Computed values

r²SCAN + spin-orbit coupling predicts that conduction-band electrons in tetragonal Sr2Ca2Bi2O [#139] (remark: The undoped crystal's own electrons and holes change the coefficient by 10 μV/K or more up to 10¹⁸ per cm³ at 900 K, and the second set's often at heavier doping and lower temperature too. Those values hang on the gap, and on giving electrons and holes the same relaxation time. r2SCAN usually makes a gap too narrow. HSE06 gives these bands a gap of 0.76 eV) has a maximum power factor divided by relaxation time at 600 K with a Seebeck coefficient magnitude of at least 100 μV/K of 6.8 ×10¹⁰ W/(m K² s) and a maximum power factor divided by relaxation time at 900 K with a Seebeck coefficient magnitude of at least 100 μV/K of 14 ×10¹⁰ W/(m K² s). DFT (r2SCAN) predicts that monoclinic NaSr2PuO6 [#14] (calculated at 600 K) has a lattice heat conductivity of 1.3 W/m-K, an isotopically pure lattice thermal conductivity of 1.3 W/m-K, a phonon thermal conductivity for a grain size of 100 nm of 1.2 W/m-K, a thermal diffusivity due to phonons of 0.49 mm²/s, a volumetric specific heat at constant volume of 2.68 MJ/(m³ K) and an anharmonic linewidth/frequency (heat-capacity-weighted, %) of 7.9. r²SCAN + spin-orbit coupling predicts that conduction-band electrons in cubic Ca6Sn2NF [#225] (remark: The undoped crystal's own electrons and holes change the coefficient by 10 μV/K or more up to 10¹⁸ per cm³ at 600 K and up to 10¹⁹ at 900 K, and the second set's often at heavier doping and lower temperature too. Those values hang on the gap, and on giving electrons and holes the same relaxation time. r2SCAN usually makes a gap too narrow. HSE06 gives these bands a gap of 0.51 eV) has a maximum S²σ/τ at 300 K of 4.6 ×10¹⁰ W/(m K² s), a maximum S²σ/τ at 600 K of 13 ×10¹⁰ W/(m K² s) and a maximum S²σ/τ at 900 K of 22 ×10¹⁰ W/(m K² s). r²SCAN + spin-orbit coupling predicts that positive charge carriers (holes) in monoclinic SrSnGeO5 [#15] has a Seebeck coefficient at 600 K and a carrier concentration of 1e+18 cm⁻³ of 771 μV/K, a Seebeck coefficient at 600 K and a carrier concentration of 1e+19 cm⁻³ of 573 μV/K, a Seebeck coefficient at 600 K and a carrier concentration of 1e+20 cm⁻³ of 374 μV/K and a Seebeck coefficient at 600 K and a carrier concentration of 1e+21 cm⁻³ of 172 μV/K.